DFT results

[r2SCAN] Ag4 Au5 Cu1 (P4/mmm): G = 29.0 GPa, Young's modulus = 81.0 GPa, Poisson coefficient = 0.40, crystal density = 14.6 g/cm3, bulk modulus = 132 GPa, Ranganathan–Ostoja-Starzewski anisotropy index = 0.84
[r2SCAN] Ba3 F1 Ga1 O4 (I4/mcm): calculated slope of the minimum direct gap vs. ln(V/V_0) = -2.90 eV, bulk modulus = 84.1 GPa